crystal  symmetry  case  functional  remark  result
a regular Hf-O bond near the interface of amorphous HfO2 on amorphous InGa3Zn2O8  -  3.0 Å into the amorphous HfO2 from interface 1, total charge 0, reaction: Hf-O + H2O → Hf-OH + H-O  HSE06  one path at one site in one model; a route with other bond changes is lower; an end point may not be fully relaxed; may include a change elsewhere in the stack; the products have a lower arrangement; not checked against measurements  E$_a$,rev 0.70 eV
Hf$_{0.5}$Zr$_{0.5}$O$_2$ in the polar orthorhombic Pca2_1 phase  -  (101) film at -3% biaxial strain, one quasi-random Hf16Zr16O64 cell  r²SCAN+rVV10  -  ρ 8.558 g/cm3; effective polar phonon frequency ω$_{eff}$ 327 1/cm
fluorine substituting for oxygen in amorphous indium gallium oxide with In:Ga = 1:2  -  at an O site originally bonded to Ga at 1.81 Å, Ga at 1.86 Å, In at 2.06 Å, Fermi level at the conduction band minimum, against ½F2 and ½O2  HSE06 (relaxed in HSE06)  a learned potential made the glass; not checked against measurements; one site in one model  formation energy at charge +1 -0.14 eV
amorphous InGaZnO_x (In/Ga/Zn molar ratio 3/2/1)  -  H atom (neighbours In at 1.86 Å (which has 5 O), In at 2.27 Å (5 O); nearest O at 2.73 and 2.73 Å) at an O vacancy holding one H (charge +1; as H on metal; the missing O was bonded to 3 In and 1 Ga; nearest metals Ga at 2.1 Å, In at 2.2 Å, In at 2.3 Å, In at 2.6 Å and Zn at 3.6 Å)  HSE06 on r²SCAN geometries  such values missed their lab check, which had only other elements; a learned potential made the glass  ²H quadrupole coupling constant C_Q 0.035 MHz; electric field gradient asymmetry parameter 0.26
pristine AlN (10$\bar{1}$0) facet  -  N atom (bonded to 2 C and Si, and to Al of the surface; one of 2 alike) of intact adsorbed SiMe2(NMe2)2, coverage 1.08 per nm²  PBEsol ΔSCF on r²SCAN+rVV10 geometries  its lab check passed, but had no case like this; at best metastable, as a reacted form is lower  N 1s core-electron binding energy (CEBE) from the adsorbate-free substrate's vacuum level on a scale anchored to one measured line 405.51 eV; binding energy offset of the nitrogen 1s photoemission peak from the substrate's own peak 4.15 eV
TaN  P$\bar{6}$2m, No. 189  H bound to the N vacancy, H next to 5 Ta and 2 N, including the vacancy's formation, H taken from H2 gas, removed N referred to the pure element  RPBE on rescaled r²SCAN geometries  not checked against measurements  E$_{sol}$ (no ZPE) 3.18 eV; solution energy with zero-point vibrational energy (ZPVE) evaluated at the r2SCAN level 3.22 eV
one extra Mo atom in 7% F fluorosilicate glass (SiOF)  -  mean over cells' lowest sites  r²SCAN  not checked against measurements; the glass is a bond-switching model  trap level E$_t$ − E$_v$ (+3/+2) 0.10 eV; trap level E$_t$ − E$_v$ (+2/+1) 2.22 eV; trap level E$_t$ − E$_v$ (+1/0) 3.77 eV
Σ3 (11$\bar{1}$)/($\bar{1}$$\bar{1}$5) asymmetric tilt boundary with a [1$\bar{1}$0] tilt axis in diamond-structured C  -  -  PBEsol  from thin grains and few k-points, so it can be tenths of an eV off; the two grains' band edges are offset, which narrows the gap; a lower structure may exist; the boundary was relaxed in a higher electronic state  topmost occupied level with respect to the bulk VBM 0.21 eV; lowest unoccupied level relative to the bulk CBM -2.87 eV
Ir(111) with its terrace covered by 5.9 Cl per nm²  -  etch step *IrCl3 + *Cl → IrCl4(g) (the Ir is an adatom, and takes Cl from the terrace), 1.02 nm² cell  transition-state theory on r²SCAN+rVV10  not checked against measurements; the products lie above the transition state  base-10 logarithm of the rate constant over the barrier, in s⁻¹, at 25 °C 4.3; base-10 logarithm of the rate constant over the barrier, in s⁻¹, at 250 °C 7.9; base-10 logarithm of the rate constant over the barrier, in s⁻¹, at 600 °C 9.8
tantalum- and nitrogen-doped tetragonal ZrO$_2$ (space group P42/nmc) with Ta on 3.12% of the cation sites and N on 1.56% of the anion sites  -  stress-free, one quasi-random Zr31TaO63N cell  r²SCAN+rVV10  not checked against measurements  average high-frequency dielectric constant ε$_∞$ 5.17
O adlayer on the mixed Hf/N-terminated HfN(100) surface  -  1.03 nm² cell  r²SCAN+rVV10//rev-vdW-DF2  not checked against measurements; the surface itself rearranges; the program warned about an electronic state  average formation energy per adsorbed species at 3.9 per square nanometre, relative to O$_2$ in the gas phase -4.14 eV
monoclinic Ga$_2$O$_3$  -  point defect Zr$_\text{Ga}$, octahedral Ga site, charge +1, no free-carrier scattering, 1e20 defects/cm³, 300 K, relaxation-time approximation  r²SCAN + T-matrix and Boltzmann transport  this method missed its lab check on dopants that give free carriers; the defect's scattering is probably a little low  upper cutoff frequency for 50% of the cumulative phonon thermal conductivity 2.1 THz; MFP below which phonons contribute 50% of the lattice thermal conductivity 77 nm
Sc segregated at the Σ9 (114)[1$\bar{1}$0] symmetric tilt grain boundary in bcc Mo  -  substituting for Mo 2.1 Å from the boundary plane, one solute atom per 0.84 nm²  r²SCAN  this method missed its lab check  dopant or impurity segregation energy, bulk Mo substitutional site as zero (negative if trapped) -0.14 eV
2-QL In$_2$S$_3$ film (α-In$_2$Se$_3$ prototype) with AbBcA–BaCcB stacking and an octahedral–octahedral interface  -  sites lettered from the bottom, anions in capitals, doped by two symmetric gates, carriers at 300 K, atoms held fixed, steps are vacuum above minus below, each extrapolated to the plane midway between the outermost atoms  rev-vdW-DF2 with spin-orbit coupling  the same calculation in r2SCAN+rVV10 missed its lab check  potential step at a p-type carrier density of 3×10¹³ cm⁻² 8.4 mV; potential step at a p-type carrier density of 1×10¹³ cm⁻² 10.0 mV; potential step at a p-type carrier density of 0.3×10¹³ cm⁻² 10.8 mV; electrostatic potential step without doping 11.0 mV; electrostatic potential step Δφ at a 2D electron density of 0.3×10¹³ cm⁻² 10.8 mV; electrostatic potential step Δφ at a 2D electron density of 1×10¹³ cm⁻² 9.8 mV
interstitial H atom in the vicinity of the a-ZrO$_2$/a-Al$_2$O$_3$ interface  -  2.8 Å into the amorphous ZrO2 from interface 1, bonded to 1 O at charge +1, bonded to 2 Zr at charge -1  HISS  one site in one model; a metastable level in HSE06; the glass itself may hold the carrier; the H stays a proton, with its electrons on the stack's own atoms; its depth differs with its charge; the same calculation in HSE06 missed its lab check  defect level (+1/0) above E$_V$ of a-ZrO$_2$ 5.36 eV
amorphous gallium-zinc oxide (1:5 Ga:Zn)  -  O atom (bonded to 4 Zn; 3.57 Å from the defect) at an O vacancy (charge +2; the missing O was bonded to 4 Zn; nearest metals Zn at 2.1 Å, Zn at 2.3 Å, Zn at 2.3 Å, Zn at 2.4 Å and Zn at 2.9 Å)  HSE06 on r²SCAN geometries  such values missed their lab check; a learned potential made the glass  nuclear quadrupole coupling constant C_Q of ¹⁷O -1.26 MHz